DFT results

## SnHfO4 in Cmmm, at 6 GPa
PET-MAD-S 1.6 (machine-learned potential) results
lowest zone-center optical phonon frequency (negative if imaginary): 98.71 cm-1
direction-averaged lattice contribution to the thermal conductivity at room temperature: 32.33 W/mK
average lattice thermal conductivity of the isotopically pure crystal at room temperature: 32.95 W/mK

## Al5N2P2As in Imm2, on the lattice of Ga5N2P2As
MACE-MPA-0 (machine-learned potential) results
remark: without LO-TO splitting
highest Γ-point phonon frequency: 513 cm-1

## Cu4RhCa in F-43m
PBEsol results
remark: without LO-TO splitting
highest Γ-point phonon frequency: 314 cm-1

## In6N2P2SbAs in P1
LDA results
DOS near E_F (about ±0.4 eV): 0.090 states/eV per atom